Computed values

Compound & Symmetry & System & Method & Result \\
\hline
barium carbodiimide (BaCN$_2$) & Pnma, #62 & - & DD-r²SCANH with spin-orbit coupling & minimum direct energy gap less the fundamental gap with the dielectric-dependent hybrid DD-r²SCANH 0.06 eV \\
GaSiTe & R$\bar{3}$m, #166 & - & HSE06 hybrid DFT & electron complexity factor (HSE06) 7.9; smallest principal electron effective mass (HSE06) 0.30 m_e; m$_e$* (HSE06, heaviest direction) 0.48 m_e; minimum vertical separation between the two lowest conduction bands near the CBM (HSE06) 0.12 eV; assured Fermi surface complexity factor for electrons from HSE06 7.9; assured HSE06 electron DOS effective mass 1.58 m_e \\
Be$_2$B$_2$O$_5$ & P2$_1$, #4 & temperature: 300 & HSE06 hybrid DFT & HSE06 κ$_{ph}$(300 K) along the crystallographic c axis from the Peierls–Boltzmann equation 63.09 W m⁻¹ K⁻¹ \\
hexagonal molybdenum(IV) telluride & - & - & G0W0 from r²SCAN (with r²SCAN's spin-orbit coupling added) & smallest direct bandgap in single-shot GW (G₀W₀) with spin–orbit effects 1.20 eV; theoretical energy of the minimum direct gap above E$_g$ in G₀W₀ with SO coupling 0.13 eV \\